Calculated properties

monoclinic hafnium oxide, N–Sr complex (N_O–Sr_Hf), charge +2, spin 1/2, on the O site with 3 Hf at a mean 2.08 Å, about C1 symmetry, nucleus: Sr with 7 O at 2.27 to 3.03 Å and 1 N at 2.99 Å, part of the defect, 2.99 Å from the atom with the most spin
functional: HSE06
remark: the isotropic part lacks core polarization
isotropic ⁸⁷Sr hyperfine coupling constant: 0.47 MHz
dipolar hyperfine coupling constant T of ⁸⁷Sr (A∥ = a_iso + 2T): -0.11 MHz

antiferrodistortive strontium titanate, Na–Na complex (Na_Sr–Na_Sr), charge -1, spin 1/2, about C1 symmetry, nucleus: Sr with 12 O at 2.59 to 2.93 Å, 2.79 Å from the atom with the most spin
functional: HSE06
remark: this charge is never the stable one; some of the distortion may be the host's own; the isotropic part lacks core polarization
isotropic ⁸⁷Sr hyperfine coupling constant: 2.87 MHz
dipolar hyperfine coupling constant T of ⁸⁷Sr (A∥ = a_iso + 2T): -0.14 MHz

hexagonal lanthanum oxide, Sr–H complex (Sr_La–H_i), charge -1, spin 1/2, about Cs symmetry, nucleus: Sr with 7 O at 2.44 to 2.87 Å and 1 H at 2.71 Å, part of the defect, 2.71 Å from the atom with the most spin
functional: PBEsol on HSE06 geometries
remark: this charge is never the stable one; the isotropic part lacks core polarization
isotropic ⁸⁷Sr hyperfine coupling constant: 2.48 MHz
dipolar hyperfine coupling constant T of ⁸⁷Sr (A∥ = a_iso + 2T): -0.04 MHz